The etch step (*Si)3Si• + CH3Cl(g) → (*Si)3SiCl + CH3(g) (the dangling bond taking Cl from CH3Cl) on Si(111), with one H on each top Si atom (1.15 nm² cell) was studied in HSE06-D3(BJ)//r2SCAN+rVV10 (remark: this method missed its lab check on barriers; semilocal DFT tends to lower or remove radicals' barriers), where its ΔE‡ relative to the adsorbed reactants equals 0.44 eV, its E(TS) − E(separated reactants) equals 0.19 eV, its E(TS) − E(adsorbed products) equals 0.74 eV and its overall energy barrier (largest increase from any state to a subsequent one, including desorption) equals 0.44 eV. Within RPBE//r2SCAN+rVV10, the reaction O-SiMe2(NMe2)* + H2O2 → O-SiMe(NMe2)(OMe)* + H2O (oxidant's insertion; following O-H* + SiMe2(NMe2)2 → O-SiMe2(NMe2)* + HNMe2; the grafted Si is bonded to one O of the surface) on α-cristobalite SiO2(101) with 4.9 single silanols per nm² (1.63 nm² cell) (remark: not checked against measurements; a structure isn't fully relaxed) is found to have a forward reaction barrier from the adsorbed state of 1.76 eV, an apparent activation energy (TS relative to the separated reactants) of 1.58 eV and a reverse activation barrier measured from the adsorbed final state of 5.17 eV.